Computed values

## non-crystalline Al<sub>2</sub>O<sub>3</sub> with 7.2 surface OH groups per square nanometer, reaction C6H4N3* + H* → benzotriazole at a full inhibitor layer of benzotriazole (bound by benzotriazole + OH* → C6H4N3* + H2O; 3.6 per nm²), supercell area of 1.11 nm²
HSE06-D3(BJ)//r²SCAN+rVV10 results
remark: r2SCAN+rVV10 missed its lab check on layers' densities and losses; one patch of a glass that a learned potential made; other bonds change too; the slab has a lower form
activation barrier: 0.07 eV
largest step barrier relative to a minimum on the path: 0.13 eV
ΔE<sub>rxn</sub> to the adsorbed products: -0.17 eV
ΔE<sub>rxn</sub> to the separated products: 1.50 eV
energy required to desorb the gaseous product: 1.66 eV

## gas-phase reaction SiH3(NMe2) → SiH4 + MeN=CH2
CCSD(T)//PBE0-D3(BJ) results
remark: not checked against measurements
single-step enthalpy barrier at 298 K: 330.3 kJ mol⁻¹

## anatase TiO<sub>2</sub>:La,Ta (1 La and 1 Ta at Ti sites, 8-formula-unit cell), lowest-energy config. found, stress σ = 0, s.g. P1, ideal anatase axes a ≤ b
LDA results
remark: not checked against measurements
lattice parameter a: 3.735 Å
b-axis lattice constant: 3.765 Å
unit-cell dimension c: 10.394 Å
cell volume divided by the number of formula units: 36.53 Å^3
greatest deviation of any interaxial angle from 90°: 1.4 deg

## P/h-BN (one atom on a free-standing monolayer with a single N vacancy), the relaxed defect's two sides differ, and one is called the upper
r²SCAN+rVV10 results
remark: barely checked against measurements
atomic binding energy at the strongest binding site (free-atom reference, exothermic positive): 7.32 eV
energy relative to an adatom on the pristine sheet (at its deepest site): -7.18 eV

## amorphous Si<sub>2</sub>N<sub>2</sub>O network, reaction Si-O + HF → Si-F + H-O of one molecule with one Si-O bond, representative scissile bond of 1.64 Å, attacked Si center bearing 1 O and 3 N, departing O 2-fold coordinated by Si with a bond angle of 114°
rev-vdW-DF2 on r²SCAN+rVV10 geometries results
remark: barely checked against measurements; a learned potential made the glass; probably about 0.2 eV too low, to judge by coupled cluster on molecules; the attacked bond doesn't fully break
reaction barrier measured from the free molecule and the empty glass: 1.77 eV
activation energy E<sub>a</sub> from the lowest-energy pre-reaction state at the bond: 1.76 eV

## single gas-phase pair of neutral Cl and I atoms, lowest-lying state found, central collision (b = 0), energy in the centre-of-mass frame
scalar-relativistic Hartree-Fock results
remark: not checked against measurements
r<sub>min</sub>(E = 1000 eV): 0.594 Å
r<sub>min</sub>(E = 3000 eV): 0.3986 Å

## c-Si, defect pair of Zn on a lattice site and O in an interstitial position, charge -1, spin 1/2, about Cs symmetry, nucleus: Si with 4 Si at 2.32 to 2.37 Å, 2.32 Å from the atom with the most spin, mean of 2 alike
DD-PBE0 on HSE06 geometries results
remark: the isotropic part lacks core polarization
Fermi-contact hyperfine coupling a for silicon-29: -21.6 MHz
anisotropic HF interaction constant b for ²⁹Si (defined by A∥ = a + 2b): -3.00 MHz

## monoclinic ZrO<sub>2</sub> (P2<sub>1</sub>/c), In in an interstitial position, at the global minimum of its migration energy profile
HSE06 results
remark: a rival form or path lies close; not checked against measurements
P<sub>min</sub> (q = +1, E<sub>F</sub> at VBM), lowest principal value of the elastic dipole tensor P<sub>ij</sub> (P > 0 for expansion): 11.5 eV
P<sub>2</sub> (principal elastic dipole components ordered P<sub>1</sub> ≤ P<sub>2</sub> ≤ P<sub>3</sub>, positive = expansive), q = +1, E<sub>F</sub> = E<sub>VBM</sub>: 22.4 eV
elastic dipole tensor, max. principal value (q = +1, E<sub>F</sub> at VBM, > 0 for expansion): 29.0 eV

## aqueous species Ge(C<sub>6</sub>H<sub>4</sub>O<sub>7</sub>)(OH)<sub>2</sub>(H<sub>2</sub>O)²⁻, octahedral, singlet, ligand bound by 1 alcohol O and 2 carboxyl O; ligand, in any protonation state: citrate
ωB97M-V/SMD//B3LYP-D4 with no outer waters results
highest occupied molecular orbital (HOMO) energy: -9.442 eV
energy of the lowest unoccupied molecular orbital (which may be diffuse): 0.822 eV
solvation energy ΔE<sub>solv</sub> in implicit solvent: -772.4 kJ mol⁻¹
electric dipole moment with respect to the center of mass: 9.96 D

## melt-quenched amorphous InGaZnO<sub>4</sub> (quench rate 3 K/ps), O atom (bonded to 3 In and 1 Ga; 3.69 Å from the defect) at interstitial H (charge +1; as a hydroxyl; nearest metals Zn at 2.3 Å, Ga at 2.4 Å, In at 2.5 Å, In at 2.8 Å and Zn at 3.0 Å)
HSE06 on r²SCAN geometries results
remark: such values missed their lab check; a learned potential made the glass; includes a lasting rearrangement of the glass; the sign means little, as η is near 1
nuclear quadrupole coupling constant C_Q of ¹⁷O: -2.90 MHz

## gas-phase dissociation SnMe3(OPh) → SnMe2(OPh) + CH3
PBE0-D3(BJ)//ωB97X-D3(BJ) results
remark: not checked against measurements
bond cleavage energy at 0 K: 2.84 eV

## Si3H8 adsorbed on Si/Ti-terminated Ti5Si3(0001)
rev-vdW-DF2 results
remark: this method missed its lab check; the program warned about an electronic state
adsorption energy ΔE<sub>ads</sub> (exothermic negative): -2.64 eV
ΔE<sub>f</sub> [SiH<sub>4</sub>(g)/H<sub>2</sub>(g) reference]: -2.48 eV

## H-transfer step from adsorbed CH<sub>3</sub>CH<sub>2</sub>CH<sub>2</sub> to the Ni(111) surface, CH<sub>3</sub>CH<sub>2</sub>CH<sub>2</sub>* → CH<sub>3</sub>CHCH<sub>2</sub>* + H*
rev-vdW-DF2 results
remark: this method missed its lab check
forward barrier E<sub>a</sub>,fwd, referenced to the adsorbed reactant: 0.16 eV

## adsorbed layer of CN on Al-terminated RuAl(100), A = 1.07 nm²
optB88-vdW//rev-vdW-DF2 results
remark: not checked against measurements; the surface itself rearranges; may be far too high, as forms that rebuild the surface were set aside
E<sub>f</sub>/adsorbate (mean) at 10.2 per nm², gas references CH<sub>4</sub>, NH<sub>3</sub> and H<sub>2</sub>: 2.30 eV

## atomic F adsorbed on Mo(110), with half a layer of O in threefold hollows (2×1), adsorbate loading of 0.89 per nm²
rev-vdW-DF2 results
length of the shortest adsorbate-to-surface F-Mo bond: 2.11 Å

## CH(a) → C(a) + H(a) over the Ni/Si-terminated NiSi(111) facet
harmonic transition-state theory on RPBE//rev-vdW-DF2 results
remark: the surface itself rearranges
log10(k<sub>rev</sub>/s⁻¹) at 300 °C, per site at unit coverages: 2.1

## gas-phase dissociative ionization e⁻ + Hf(CH2SiMe3)Cl3 → Hf(CH2SiMe3)Cl2⁺ (rearranged) + Cl + 2 e⁻
r²SCAN-D4//ωB97X-D3(BJ) results
remark: not checked against measurements
0 K thermochemical limit for the reaction: 11.09 eV

## gas-phase DEA reaction TaHF<sub>2</sub> + e⁻ → TaHF + F⁻
CCSD(T)//ωB97X-D3(BJ) results
remark: not checked against measurements; a ground state's spin is unsure
0 K thermochemical limit for the reaction: 3.59 eV

## a-Si<sub>3</sub>N<sub>4</sub> surface bearing 4.3 NH<sub>2</sub> groups and 4.3 NH groups per nm², tris(acetylacetonato)ruthenium adsorbed, supercell area of 2.33 nm²
transition-state theory on optB88-vdW//r²SCAN+rVV10 results
remark: not checked against measurements; one patch of a glass that a learned potential made; the slab has a lower form
molecular desorption activation energy from the local Arrhenius slope at 250 °C: 1.25 eV
log10 of the molecular desorption rate constant in s⁻¹ at 150 °C: 5.4
log10 of the molecular desorption rate constant in s⁻¹ at 250 °C: 8.3
log10 of the molecular desorption rate constant in s⁻¹ at 350 °C: 10.2
log10 of the molecular desorption rate constant in s⁻¹ at 450 °C: 11.6

## 4H-SiC, defect pair of a N-on-C substitution and F in an interstitial position, 4H polytype, charge +1, spin 1/2, on the quasi-cubic site of C, about Cs symmetry, nucleus: F with 2 Si at 1.63 to 2.00 Å, part of the defect, 1.95 Å from the atom with the most spin
PBEsol on HSE06 geometries results
remark: this charge is never the stable one; in a test radical the isotropic part was over 25% off the all-electron value
Fermi contact hyperfine constant for ¹⁹F: 372 MHz
¹⁹F dipolar hyperfine coupling T (A∥ = A<sub>iso</sub> + 2T): 151 MHz

## gas-phase protolysis Rh(C2H4)2Cp + HCOOH → Rh(C2H4)2(HCOO) + CpH
PBE0-D3(BJ)//ωB97X-D3(BJ) results
remark: the same calculation in ωB97M-V missed its lab check on transition metals' reaction enthalpies
298 K reaction enthalpy: 86.3 kJ mol⁻¹

## Mg/Nb co-substituted wurtzite GaN with cation-site fractions of 4.17% Mg and 2.08% Nb, fully relaxed Ga<sub>45</sub>Mg<sub>2</sub>NbN<sub>48</sub> supercell, one special quasi-random structure
r²SCAN+rVV10 results
effective coordination number of gallium: 4.0
mean bond length at Ga sites: 1.945 Å
effective coordination number of magnesium: 4.0
mean bond length at Mg sites: 2.039 Å
effective coordination number of niobium: 4.0
mean bond length at Nb sites: 1.950 Å

## wurtzite Al0.67Sc0.33N with Ga on 16.7% of the cation sites, (0001) film at +3% biaxial strain, one quasi-random Al24Sc16Ga8N48 cell
r²SCAN+rVV10 results
remark: not checked against measurements
basal-plane static dielectric constant at fixed strain: 10.31
low-frequency dielectric constant for E ∥ c, clamped cell: 16.22

## gaseous Hf(NMe2)3(O2CH)
PBE0-D3(BJ) results
molecular dipole moment: 0.52 D
HOMO energy level: -6.05 eV
theoretical HOMO-LUMO energy gap: 5.61 eV
ZPE: 703.5 kJ mol⁻¹
standard-state entropy at 298 K: 602 J/(mol K)
strongest infrared absorption peak, harmonic wavenumber: 2969 cm^-1

## Zn/Ti co-substituted wurtzite AlN with cation-site fractions of 12.5% Zn and 12.5% Ti, zero stress, single Al<sub>36</sub>Zn<sub>6</sub>Ti<sub>6</sub>N<sub>48</sub> SQS, homogeneous polarization switching via the nonpolar h-BN-like phase
HSE06 on r²SCAN+rVV10 geometries results
theoretical energy gap (at the transition state): 1.74 eV

## Mg/Ti co-substituted wurtzite GaN with cation-site fractions of 16.7% Mg and 16.7% Ti, (0001) growth plane, 0% biaxial strain, one quasi-random Ga<sub>32</sub>Mg<sub>8</sub>Ti<sub>8</sub>N<sub>48</sub> simulation cell, free of domain walls
LDA results
remark: not checked against measurements
stress-form piezoelectric constant (e33): 1.23 C m⁻²
stress-form piezoelectric constant (e31): -0.48 C m⁻²
stress-form piezoelectric constant (e15): -0.26 C m⁻²
thin-film piezoelectric stress constant e31,f (clamped): -0.97 C m⁻²

## the gas-phase reaction Ta(O)Et3 → Ta(O)HEt2 + C2H4
PBE0-D3(BJ) results
remark: not checked against measurements
ΔH_298K for the reaction: 138.2 kJ mol⁻¹
reaction entropy ΔS<sub>r</sub> (298 K, 1 bar): 136 J/(mol K)

## gaseous SeH(SH)⁺, doublet, cation of: hydrido(sulfanyl)selenium
ωB97X-D3(BJ) results
zero-point energy: 0.487 eV

## wurtzite ZnO (P6<sub>3</sub>mc), N in an interstitial position, charge +2, spin 1/2, about Cs symmetry, nucleus: Zn with 4 O at 1.93 to 2.15 Å, 2.88 Å from the atom with the most spin, mean of 2 alike
DD-PBE0 on HSE06 geometries results
remark: this charge is never the stable one; the isotropic part lacks core polarization
a<sub>iso</sub>(⁶⁷Zn): 6.97 MHz
Zn-67 anisotropic HFCC A<sub>dip</sub> (A∥ = A<sub>iso</sub> + 2A_dip): 1.02 MHz

## the transition state of the gas-phase protolysis WCl6 + HCOOH → W(HCOO)Cl5 + HCl, singlet path
ωB97X-D3(BJ) results
length of the W-Cl bond being cleaved: 2.94 Å
order of the breaking tungsten-chlorine bond from Mayer analysis: 0.41
length of the H-O bond being cleaved: 1.48 Å
order of the breaking hydrogen-oxygen bond from Mayer analysis: 0.20
W-O distance (forming bond): 1.98 Å
Mayer's bond order for the nascent tungsten-oxygen bond: 0.79

## amorphous In-Zn oxide (In:Zn = 1:5), Zn atom (with a share of the trapped electrons; neighbours O at 1.94, 1.94 and 2.03 Å; nearest metal In at 2.68 Å; 1.68 Å from the defect) at an O vacancy (charge 0; the missing O was bonded to 1 In and 4 Zn; nearest metals Zn at 1.7 Å, Zn at 1.7 Å, In at 2.3 Å, Zn at 2.3 Å and Zn at 2.4 Å)
r2SCAN results
remark: not checked against measurements; a learned potential made the glass; it may ionize in a larger cell; with the core hole its sign may differ
Zn 1s binding energy shift in the initial-state approximation, relative to the Zn mean in the pristine film: 0.79 eV
defect-induced initial-state shift in the Zn 1s binding energy of the same atom: 0.54 eV

## an O vacancy near the interface of amorphous Al2O3 on amorphous InGa3Zn2O8, 3.0 Å into the amorphous Al2O3 from interface 1, at a site bonded to 3 Al, Fermi level at the VBM of amorphous InGa3Zn2O8, against O2 molecules
HISS results
remark: one site in one model; a nearby site is lower; a lower state of another sort isn't counted; a lower structure may be missing; not checked against measurements
E^f (q = +2): -0.84 eV